DFT results

compound; space group; theory; result
Mn3Cr2N5; Cmc21; r2SCAN+rVV10; "largest atomic moment 3.56 μB; magnetisation 0.00 T; size of the spin polarisation at Fermi level 0.0 %; lead of parallel spins over the best other order -136.8 meV per magnetic atom"
CsKLi2Br4; I-4; DFT-r2SCAN; net magnetic moment 0.00 μB per atom